According to PBEsol on rescaled r2SCAN geometries, cleavage fracture on a (111) plane decorated with Al_Co substitutional defects in CoSi2 (cobalt silicide) (Fm-3m) (fluorite-type structure, 2.05 Al per nm² (1 per 4 primitive surface cells), charge-neutral cell, cleaved between atomic planes 1.53 Å apart, Si-terminated on both sides) (remark: not checked against measurements) has a change in rigid work of separation per Al atom relative to the pure crystal of -0.66 eV, a maximum traction under rigid separation (estimated at the r2SCAN peak-traction opening) of 28.5 GPa and a peak traction change Δσ_max/σ_max,0 relative to the pure crystal (estimated at the r²SCAN peak opening) of -2.3 %.
According to r2SCAN, cleavage fracture on a (001) plane decorated with Al_Mo substitutional defects in MoSi2 (molybdenum silicide) (I4/mmm) (C11b, Al areal density 2.44 atoms/nm², i.e. 1 per 4 primitive cells of the cleavage plane, no net charge, cleavage between layers separated by 1.33 Å, symmetric Si termination) (remark: not checked against measurements) has a change in rigid work of separation per Al atom relative to the pure crystal of -1.81 eV, a σ_max of the rigid traction–separation curve of 31.9 GPa and a peak traction change Δσ_max/σ_max,0 relative to the pure crystal of -9.8 %.